Formula  Symmetry  System  Theory  Remark  Result
ZnNiPt₂  Cmmm, No. 65  -  PET-OMat-S (machine-learned potential)  -  softest optical mode frequency at q = 0 (negative if unstable) 37.89 cm^-1
TlRb₂NaF₆  R3̄, No. 148  (0001) in-plane biaxial strain of -1.5%  PBEsol  without LO-TO splitting  top zone-centre optical mode 473 cm^-1
Sc2InN3  P-3m1  -  GW (G0W0 from r2SCAN)  -  calculated minimum direct energy gap 3.311 eV
GaZnMg  F4̄3m, No. 216  -  r2SCAN  -  formation energy -0.08 eV/atom
Ca₂SSe  R3̄m, No. 166  ε_[0001] = -1.5%, uniaxial  r2SCAN  -  V/N 24.5 Å3/atom
1T-VTe₂  -  -  r2SCAN+D3(BJ)  doubtful  softest optical mode frequency at q = 0 (negative if unstable) 77.66 cm^-1
RaPdI6  R-3m  -  LAK  -  formation energy -1.01 eV/atom
PbRbSbCl₆  P312, No. 149  -  BLYP  -  average high-frequency dielectric constant 3.183; polarization-averaged long-wavelength refractive index 1.784; signed birefringence (nε − nω) -0.195
ZnSn₂CdO₄  Pm, No. 6  -  HSE06  -  V/N 15.7 Å3/atom
Zn₂Rh₃Sr  P6/mmm, No. 191  -  SevenNet-0 (machine-learned potential)  without LO-TO splitting  top zone-centre optical mode 225 cm^-1
Zn₃HgS₃Se  R3m, No. 160  -  Stillinger-Weber (force field)  -  incompressibility 82 GPa
TaNbAsP  Pmm2  -  LDA  -  mean density of states in a window of roughly ±0.2 eV centred on EF 0.098 states/eV per atom